When GaMnO8V2 (P-1, No. 2) is calculated with r2SCAN+U, the bulk modulus K is 131 GPa. We ran r2SCAN+rVV10 on BeO4Se (P3_121, No. 152) and found that its net spin moment is 0.00 μ_B/atom. When Hf3Zr4GeO16 (P-4) is calculated with HSE06, the cell volume per atom is 10.9 A^3/atom. When the (110) surface plane of B6Mn4O13 (I-43m, No. 217) (differently terminated) is calculated with r2SCAN+U (remark: may be polar), the surface formation energy is 1.39 J m⁻².